Computed values

At the ωB97M-V level, the gas-phase reaction Sc(acac)3 → Sc(acac)2(CH3) + CH3C(O)CHCO (acac: acetylacetonate) (remark: this method missed its lab check on main-group barriers; the saddle lies below the separated products; a bond opens before this saddle, over an unknown barrier) shows a one-step enthalpy of activation, 298 K of 304.2 kJ/mol and an entropy change on activation at 298 K and 1 bar, one step of 16 J/(mol K).

According to DFT-PBEsol, tetragonal CdPd<sub>5</sub>P (P4/mmm, no. 123) (r2SCAN-optimized geometry) has a ⟨v<sub>F</sub>⟩ of 6.15 ×10⁵ m/s.

At the ωB97M-V//ωB97X-D3(BJ) level, C<sub>2</sub>H<sub>4</sub>⁺ formation by elimination of neutral Ru(CO)<sub>2</sub> from gas-phase Ru(C<sub>2</sub>H<sub>4</sub>)(CO)<sub>2</sub>⁺ (remark: not checked against measurements; unsure, as CCSD(T) disagrees) shows an E<sub>diss</sub> at 0 K of 4.78 eV.

According to rev-vdW-DF2, Sc(acac)2 adsorbed on Sc/Si-terminated ScSi(010) (axes c < a < b) (acac: acetylacetonate) (remark: the program warned about an electronic state) has a sum of net atomic Bader charges over the adsorbate of -1.87 e, a ΔΦ upon adsorption (1 adsorbate per 1.6 nm²) of 0.18 eV and a top harmonic vibrational frequency of the adsorbed species of 3081 cm-1.

According to r²SCAN on r²SCAN+rVV10 geometries, 2H-stacked WS<sub>2</sub> (P63/mmc) in which tantalum substitutes for 2% of the tungsten atoms (impurity density 3.7×10²⁰ cm⁻³) (bulk layered material, ordered neutral dopants, lattice constants fixed at pristine r2SCAN+rVV10 values, SOC neglected) (remark: the same calculation in HSE06 missed its lab check) has a calculated energy gap change of the dopant-free host with an equal number of holes in a homogeneous neutralizing background of 0.005 eV, a hole effective mass from the plasma frequency (undoped host in jellium, same p) of 0.713 m_e and an unscreened plasma frequency ħω_p (undoped host, same hole density, compensating jellium) of 0.843 eV.

At the DD-r²SCAN level, a vacancy of Ge next to interstitial F in diamond-cubic Ge (Fd-3m) (net spin 1 μB at charge 0 and 2 μB at charge -1) (remark: the spin is unsure; such values missed their lab check) shows an E(q = 0, R<sub>eq</sub> of q = -1) − E(q = 0, R<sub>eq</sub> of q = 0) of 0.07 eV, a Huang-Rhys parameter for charge state 0, from the relaxed geometry of charge state -1 of 7.1, an effective vibrational quantum ħΩ at charge 0 along the generalized coordinate Q between charge states 0 and -1 of 9 meV, an E(q = -1, R<sub>eq</sub> of q = 0) − E(q = -1, R<sub>eq</sub> of q = -1) of 0.09 eV, a Huang-Rhys parameter for charge state -1, from the relaxed geometry of charge state 0 of 8.8 and an effective vibrational quantum ħΩ at charge -1 along the generalized coordinate Q between charge states 0 and -1 of 10 meV.

At the detailed balance with unit sticking on r²SCAN+rVV10//rev-vdW-DF2 level, adsorbed CH<sub>3</sub>I on Si-terminated tetragonal WSi<sub>2</sub>(112) (remark: the same calculation in rev-vdW-DF2 missed its lab check on binding energies) shows a log10 of the thermal desorption rate constant k<sub>des</sub> in s⁻¹ at 200 °C of 9.1, a log10 of the thermal desorption rate constant k<sub>des</sub> in s⁻¹ at 300 °C of 10.0 and a log10 of the thermal desorption rate constant k<sub>des</sub> in s⁻¹ at 400 °C of 10.6.

At the ωB97M-V//r²SCAN+rVV10 level, SbBr<sub>3</sub> adsorbed on α-cristobalite SiO<sub>2</sub>(101) with 4.9 × 10¹⁴ single silanols per cm² (undissociated, 0.61 molecules/nm²) (remark: the same calculation in r2SCAN+rVV10 missed its lab check) shows an E<sub>ads</sub> (negative for stable adsorption) of -0.73 eV.

According to r²SCAN+rVV10, a surface Ru atom (bonded to 9 Ru, and to N of the adsorbate; 1.2 Å below the adsorbate-free surface's top heavy atom) beside adsorbed atomic N on Ru(0001), with a quarter layer of O in hcp hollows (2×2) (coverage 0.99 per nm²) has a Ru-Ru bond length (min) of 2.60 Å, a maximum Ru–Ru bond length of 2.78 Å and a surface–adsorbate Ru–N bond length of 1.87 Å.

According to CCSD(T)//ωB97X-D3(BJ), gaseous IrCl3(NH2) (name: amidotrichloroiridium) (remark: not checked against measurements; a ground state's spin is unsure) has an EA_adiab of 3.81 eV and a first VDE of the corresponding monoanion of 4.08 eV.

At the DFT-r2SCAN level, the W<sub>Hf</sub> defect in monoclinic hafnium dioxide (P2<sub>1</sub>/c, no. 14) (N↑ − N↓ equivalent to 0 μB at q = +2 and 1 μB at q = +1) (remark: such barriers missed their lab check, and real ones can be far lower) shows a classical electron trapping barrier from configuration-coordinate potential energy curves, defect charge +2 before capture of 0.69 eV and a ΔE<sub>b</sub> for e⁻ capture (Marcus), initial charge state +2 of 0.69 eV.

According to r²SCAN+rVV10, La-doped polar orthorhombic Hf<sub>0.5</sub>Zr<sub>0.5</sub>O<sub>2</sub> (Pca2₁) with La on 6.25% of cation sites and charge-compensating vacancies on 1.56% of O sites ((111)-oriented film at +1% epitaxial strain, biaxial, one Hf<sub>15</sub>Zr<sub>15</sub>La<sub>2</sub>O<sub>63</sub> special quasirandom structure, uniform switching through the t-phase) (remark: the tetragonal structure is no minimum here, so the path may pass by others) has a mean distance moved by the anions relative to the cations of 0.508 Å and a mean effective charge of an anion over its switching displacement of -1.95 e.

At the DFT-r2SCAN level, a Zn atom (bonded to 4 O; to 5 O without the defect; 2.21 Å from the defect) at an O vacancy (charge 0; the missing O was bonded to 2 Ga and 2 Zn; nearest metals Zn at 1.6 Å, Ga at 1.6 Å, Zn at 2.2 Å, Ga at 2.3 Å and Ga at 3.2 Å) in amorphous Ga-Zn-O with Ga:Zn = 5:1 (remark: not checked against measurements; a learned potential made the glass; with the core hole its sign may differ) shows a Zn 1s XPS binding energy shift (initial-state approximation) referenced to the mean of all Zn sites in the defect-free film of -0.14 eV and a defect-induced initial-state shift in the Zn 1s binding energy of the same atom of -0.10 eV.

According to DFT-r2SCAN, a Zn atom (bonded to 5 O; 2.45 Å from the defect) at interstitial H (charge -1; as a hydroxyl; nearest metals Zn at 2.4 Å, Zn at 2.5 Å, In at 2.6 Å, In at 2.6 Å and In at 2.8 Å) in amorphous In-Zn-O with In:Zn = 1:2 (remark: not checked against measurements; a learned potential made the glass; it may ionize in a larger cell; metals trap two of the electrons, and in HSE06 such forms are almost never as stable as charge +1; includes a lasting rearrangement of the glass; without the cell's charged background, about 0.2 eV higher per unit of positive charge; with the core hole its sign may differ) has a Zn 1s XPS binding energy shift (initial-state approximation) referenced to the mean of all Zn sites in the defect-free film of -0.26 eV and a defect-induced initial-state shift in the Zn 1s binding energy of the same atom of 0.09 eV.

At the PBEsol on HSE06 geometries level, a regular Si-Si bond with added Cl (charge +1; 1.5 Å into the Si from the interface; nearest its centre are Si at 0.9 Å, Cl at 2.0 Å and Si at 2.0 Å) in a stack of structural model 2 of SiO<sub>2</sub> on (001)-oriented Si (remark: atoms' shifts narrowly missed their lab check; one small model of the interface; the named bond stays whole, and another breaks) shows a Si 2p ΔBE due to the defect (initial state, single atom, r = 0.9 Å from the defect centre) of 0.89 eV, a Si 2p ΔBE due to the defect (initial state, single atom, r = 2.0 Å from the defect centre) of 0.49 eV, an O 1s ΔBE due to the defect (initial state, single atom, r = 2.1 Å from the defect centre) of 0.73 eV, an initial-state Si 2p core-level shift (CLS) in binding energy due to the defect for a single atom at 3.1 Å from its centre (3rd highest in value of 3 inequivalent sites there) of 0.33 eV, a defect-induced ΔE<sub>B</sub>(Si 2p) (initial state, one atom 3.1 Å from the defect center, 2nd highest of 3 distinct values there) of 0.50 eV and a change in Si 2p binding energy on introducing the defect (initial-state model, single-atom value, highest among 3 kinds of site 3.1 Å from the defect centre) of 1.36 eV.

According to ωB97M-V//ωB97X-D3(BJ), dissociative electron attachment to gas-phase OsH<sub>4</sub> yielding H⁻ and OsH<sub>3</sub> (remark: not checked against measurements) has a minimum energy thermochemically required for the reaction at 0 K of 2.17 eV.

At the PBEsol with a finer k-mesh on r²SCAN+rVV10 geometries level, a (001)-oriented tetragonal BaTiO<sub>3</sub> film (P4mm) sandwiched between shorted oxygen-terminated RuO<sub>2</sub>(110) electrodes (11 cation planes thick, ending in BaO, rutile RuO2 strained to fit the film, single domain) (remark: the same calculation in r2SCAN+rVV10 missed its lab check; an interface reacted; sensitive to spin; includes any change in the interface's bonding) shows a change in electron Schottky barrier height on polarization reversal (P away from minus toward the electrode) of 0.07 eV.

At the ωB97X-D3(BJ) level, gaseous MoO2(OiPr)⁻ (singlet, anion of: isopropoxodioxomolybdenum) shows an E<sub>ZPE</sub> of 2.824 eV.

At the DFT-HSE06 level, F<sub>i</sub>-H<sub>i</sub> in α-gallium(III) nitride (lowest formation energy configuration for each q) (remark: not checked against measurements) shows a lowest eigenvalue of the elastic dipole tensor in charge state 0 (positive for lattice expansion) of 10.9 eV, a median of the three elastic dipole tensor eigenvalues for the defect with charge 0 (positive when the crystal tends to expand) of 11.7 eV and a largest principal value of the elastic dipole tensor in charge state 0 (positive for lattice expansion) of 24.5 eV.

According to DFT-r2SCAN, a Zn atom (bonded to 4 O; 3.85 Å from the defect) at an O vacancy holding two H (charge 0; as two H on metals; the missing O was bonded to 2 In and 2 Zn; nearest metals Zn at 2.1 Å, Zn at 2.2 Å, In at 2.2 Å, In at 2.5 Å and Zn at 3.5 Å) in amorphous 1:1:2 indium-gallium-zinc oxide (remark: such values missed their lab check; a learned potential made the glass) has an electric quadrupole interaction constant C_Q(⁶⁷Zn) of 18.8 MHz and an electric field gradient asymmetry parameter of 0.61.

At the PBE0-D3(BJ)/SMD//B3LYP-D4 level, the solution-phase reaction HF + Si<sub>2</sub>H<sub>6</sub> → SiH<sub>3</sub>F + SiH<sub>4</sub> (solvent: water) (1 molar in pure water, molecules treated as undissociated, explicit solvent omitted) (remark: checked against only a few measurements; the continuum hydrates HF too weakly) shows a Gibbs free energy change for the reaction at 25 °C of -93.1 kJ/mol.

According to harmonic transition-state theory on RPBE//rev-vdW-DF2, the reaction ZrI2* + H* → ZrI* + HI* on Si-terminated ZrSi2(021) (axes c < a < b) (remark: probably too high; only an estimate, as no saddle converged) has a log10 of the forward rate constant in site⁻¹ s⁻¹ at 200 °C and unit coverages of -4.8, a log10 of the forward rate constant in site⁻¹ s⁻¹ at 300 °C and unit coverages of -1.5, a log10 of the forward rate constant in site⁻¹ s⁻¹ at 400 °C and unit coverages of 0.8 and a log₁₀(k_−1/s⁻¹), reverse step, per site with θ = 1 for each reacting adsorbate, T = 300 °C of 13.1.

According to DFT-r2SCAN, an O atom (bonded to 2 In and 2 Zn; 3.11 Å from the defect) at interstitial H (charge -1; as a hydroxyl; nearest metals In at 2.5 Å, Zn at 2.7 Å, In at 2.8 Å, In at 2.8 Å and In at 3.1 Å) in amorphous 2:1:3 indium-gallium-zinc oxide (remark: not checked against measurements; a learned potential made the glass; it may ionize in a larger cell; metals trap two of the electrons, and in HSE06 such forms are almost never as stable as charge +1; includes a lasting rearrangement of the glass; without the cell's charged background, about 0.2 eV higher per unit of positive charge; with the core hole its sign may differ) has an O 1s XPS binding energy shift (initial-state approximation) referenced to the mean of all O sites in the defect-free film of -0.25 eV and a defect-induced initial-state shift in the O 1s binding energy of the same atom of -0.03 eV.

At the RPBE//rev-vdW-DF2 level, the reaction Ni(CH3CH(CH2)CH3)Cl* → Ni(CH3C(CH2)CH3)Cl* + H* on Al/Ni-terminated NiAl(110) (remark: the barrier may be too low, as DFT didn't follow the whole path) shows an energy barrier for the surface reaction from the adsorbed initial state of 0.51 eV.

According to DFT-r2SCAN, wurtzite AlN doped with 16.7% Y on the cation sites (biaxially strained (0%) (0001) film, single Al<sub>40</sub>Y<sub>8</sub>N<sub>48</sub> SQS, coherent polarization reversal through the layered hexagonal phase) has a half of the polarisation reversal 2P_s along the c-axis of 120.1 μC cm⁻².

According to RPA+rSE@PBEsol//r²SCAN+rVV10, HfCl<sub>4</sub> adsorbed on hydroxylated m-ZrO<sub>2</sub>(-111), 4.5 bridging OH nm⁻² (undissociated, 0.75 molecules/nm²) (remark: not checked against measurements; a bond of the surface opens) has an E<sub>ads</sub> (negative for stable adsorption) of -3.32 eV.

At the B2GP-PLYP-D3(BJ)//ωB97X-D3(BJ) level, the gas-phase electron–HfCl<sub>4</sub>(OH<sub>2</sub>) collision process yielding the HfCl<sub>3</sub>(OH<sub>2</sub>)⁺ fragment ion, a neutral Cl atom and 2 free electrons (remark: not checked against measurements) shows a minimum energy thermochemically required for the reaction at 0 K of 11.22 eV.

At the r²SCAN+rVV10//rev-vdW-DF2 level, the reaction Ni(iPr-amd)2(g) + 2 SiH2I2(g) → NiSi2(s) + 2 CH3CH(CH3)NCCH2(g) + 2 CH3CN(g) + C2H2(g) + 4 H2(g) + 4 HI(g) (iPr-amd: N,N'-diisopropylacetamidinate) (remark: this method missed its lab check, putting depositions too far uphill) shows a reaction energy from total electronic energies of 10.90 eV, a reaction free energy at 200 °C with each gas at 1 bar of 2.41 eV, a reaction free energy at 300 °C with each gas at 1 bar of 0.95 eV and a reaction free energy at 400 °C with each gas at 1 bar of -0.52 eV.

At the HSE06 ΔSCF on r²SCAN+rVV10 geometries level, a surface Si atom (bonded to 3 Si, and to O of the adsorbate; 0.7 Å below the adsorbate-free surface's top heavy atom) beside intact adsorbed SOCl2 on unpassivated silicon (100) in the p(2×2) tilted-dimer structure (coverage 0.85 × 10¹⁴ cm⁻²) (remark: its lab check passed, but had no case like this; at best metastable, as a reacted form is lower; a bond of the surface opens) shows a Si 2p3/2 BE (vs. E<sub>vac</sub> of the adsorbate-free surface, one-point calibration to experiment) of 105.50 eV and a Si 2p3/2 binding energy shift relative to the substrate peak of 1.21 eV.

According to PBEsol (partly with r²SCAN force constants) + T-matrix, the Pb<sub>C</sub> defect in 3C-carborundum (charge state q = 0) (remark: not checked against measurements) has a frequency of resonant phonon scattering of 2.8 THz.

At the r²SCAN+rVV10 level, initially bare cubic TaN(100), after replacing 1.3 N per nm² by O (0.77 nm² cell) (remark: a rebuilt layer, which a real surface needn't reach; r2SCAN+rVV10's magnetism here may be an artefact; the starting surface has a lower form) shows a broken backbonds per supercell of 1.

At the RPBE on rescaled r²SCAN geometries level, a substrate-free layer, 0.94 nm thick, parallel to the (110) plane of cubic metallic rhodium (Rh) (Fm-3m, no. 225) (thickness 7 ML, temperature 300 K, current direction [1-10]) (remark: not checked against measurements; functionals differ widely on its moments) shows a ballistic conductance divided by width (G<sub>b</sub>/W) of 22.1 G₀/nm, a ballistic electrical conductance divided by cross-section area of 1.79 ×10¹⁵ S/m², a bulk-normalized ballistic conductance per area of 0.793 and an electrical conductivity normalized to the bulk value for the same constant relaxation time of 0.578.